Simulation summary

MgO in Fm-3m, Li on Mg's site next to Li on Mg's site, charge -1, spin 1/2, about C2v symmetry, nucleus: Mg with 6 O at 2.09 to 2.17 Å, 4.59 Å from the atom with the most spin, mean of 2 alike; HSE06 (remark: HSE06, which gave the structure, may spread the hole too far); quadrupole coupling eQVzz/h of ²⁵Mg: 2.64 MHz; field-gradient asymmetry η: 0.12; net spin on the atom (in its Voronoi cell): 0.001 electrons